Simulation summary

compound & symmetry & functional & result \\
\hline
Ag2ZnCoF6 & P21/c & r2SCAN+U shifted to the HSE06 gap & refractive index at long wavelengths 1.67; electronic permittivity 2.78; refractive index at 589 nm 1.69; birefringence at long wavelengths 0.003; birefringence at 589 nm 0.003; Abbe number 42 \\
Cs3NiF7 & P4/mbm & r2SCAN+U & computed least direct gap 1.29 eV \\
monoclinic Au$_{2}$Sn$_{2}$Sr$_{3}$ & C2/m & DFT-r2SCAN & nearest neighbours (Au–Sn) 2.82 Å; nearest neighbours (Sr–Au) 3.22 Å \\
trigonal GeO$_{6}$SeSr & P$\bar{3}$1c & DFT-r2SCAN & energy above hull 112 meV/atom; cohesive energy 4.54 eV/atom; density 4.91 g/cm³ \\